{"formula": "Ba3V4O13", "sg": "C2/c", "case": "H_O center (site 1 of 7), 1 of 26 replaced", "xc": "HSE06", "length of lattice vector a [angstrom]": 15.67, "unit-cell parameter b [angstrom]": 9.097, "unit-cell edge length c [angstrom]": 10.31, "average bond length at the dopant site (2 nearest neighbors) [angstrom]": 1.792, "ΔV_atom/V_atom [%]": 0.596}